crystal & symmetry & case & method & remark & result & observed \\
\hline
Mg2Zn6S5Se3 & P3m1 & Hg substituting for Zn (site 3 of 6), 1 in 18 & M06-SX & - & calculated largest energy gap near the Fermi level 2.708 eV; calculated energy of the lowest unoccupied state relative to the highest occupied state 2.708 eV & - \\
Ca2GeP2 & Cmc21 & neutral P on the Ge site (P(Ge)), 30-atom supercell, referenced to the pure elements & N12 & doubtful: it includes the strain energy of another functional's geometry & E_f 0.56 eV & - \\
6R-TaS2 & - & Sn atom occupying a Ta lattice site (Sn(Ta)) (site 2 of 2), sublattice concentration 1/8 & rVV10 & - & energy of substitution 3.92 eV & - \\
V2Mo2C3 & C2/m & (001) slab, d_slab = 10.2 Å & mBEEF & doubtful: it includes the strain energy of another functional's geometry & E_surf 2.23 J m⁻² & - \\
Rb2LiVS4 & Fddd & (010) slab, d_slab = 16.3 Å & DFT (PBEsol) & - & E_surf 0.23 J m⁻² & - \\
Cu2SiTe3 & Imm2 & - & r2SCAN meta-GGA & - & average DOS within approximately ±0.2 eV of the Fermi level 0.114 states/eV per atom & - \\
Pt3B & P2221 & C atom occupying a B lattice site (C(B)), sublattice concentration 1/8 & r2SCAN meta-GGA & - & average DOS within approximately ±0.4 eV of the Fermi level 0.422 states/eV per atom & - \\
La2Ag3CuAl4 & P-4m2 & Ga atom occupying an Al lattice site (Ga(Al)) (site 2 of 3), 25% Ga doping & DFT (PBEsol) & - & average DOS within approximately ±0.4 eV of the Fermi level 0.630 states/eV per atom & - \\
TaMoSi & P-62m & (10-10) surface, 11.9 Å film & DFT (PBEsol) & - & E_surf 3.03 J m⁻² & - \\
TiRuSi & P-62m & - & DFT (PBEsol) & - & formation energy from the elements -0.88 eV per atom & - \\
SrPt3P & C2/m & Pd atom occupying a Pt lattice site (Pd(Pt)) (12-fold site), sublattice concentration 1/18 & r2SCAN meta-GGA & - & average DOS within approximately ±0.4 eV of the Fermi level 0.363 states/eV per atom & - \\
LuWO4 & P2/c & Nb atom occupying a W lattice site (Nb(W)), sublattice concentration 1/4 & r2SCAN meta-GGA & - & cell parameter a 5.050 Å; b-axis length 5.456 Å; cell length c 5.181 Å; average distance from the dopant site to its 6 nearest neighbors 2.028 Å; per-atom volume change ΔV/V0 0.139 % & - \\
Ti6N2O & P-31m & (10-10) slab, d_slab = 17.8 Å & DFT (PBEsol) & - & WF 3.21 eV & - \\
InAl3AsSb3 & Cm & (010) surface, 4.3 Å film & HSE06 hybrid DFT & - & calculated energy band gap 2.10 eV & - \\
Ag3BiTe4 & C2/m & P atom occupying a Te lattice site (P(Te)) (next to 4 Ag and 2 Bi), sublattice concentration 1/12 & r2SCAN meta-GGA & - & average DOS within approximately ±0.4 eV of the Fermi level 0.443 states/eV per atom & - \\
PtNiCu2Al6 & Cm & - & PET-OMat-S (machine-learned potential) & without LO-TO splitting & highest optical phonon frequency at Γ 388 cm⁻¹ & - \\
Na2ZnPH & P21/m & (100) surface, 6.0 Å film & HISS & doubtful: it includes the strain energy of another functional's geometry & E_surf 0.29 J m⁻² & - \\
LaRh2Si2 & I4/mmm & - & N12 & - & average DOS within approximately ±0.2 eV of the Fermi level 0.562 states/eV per atom & - \\
CrZrCN & R3m & (11-20) slab, d_slab = 6.3 Å & HSE06 hybrid DFT & not the ground state; doubtful & WF 2.94 eV & - \\
CuP4 & - & (010) surface slab, ~7 Å thick, outermost P replaced by As & HSE06 hybrid DFT & - & average DOS within approximately ±0.2 eV of the Fermi level 0.248 states/eV per atom & - \\
K2BF6 & Cm & O atom occupying a F lattice site (O(F)) (site 4 of 4), 16.7% O doping & r2SCAN meta-GGA & doubtful & cell parameter a 9.792 Å; b-axis length 5.358 Å; cell length c 5.136 Å & - \\
stannite-type Cu2HgGeS4 & - & Bi atom occupying a Ge lattice site (Bi(Ge)), sublattice concentration 1/4 & PBEsol+D3(BJ) & - & calculated largest energy gap near the Fermi level 0.200 eV; calculated energy of the lowest unoccupied state relative to the highest occupied state 0.000 eV & undoped Cu2HgGeS4 (high-temperature orthorhombic, Pmn21): band gap 1.6 eV \\
FeCoNi5Pt & Immm & - & r2SCAN meta-GGA & - & bulk modulus B0 215 GPa & - \\
HfZr2CN2 & I4/mmm & (001) surface, 13.8 Å film & PET-OMat-S (machine-learned potential) & - & E_surf 0.96 J m⁻² & - \\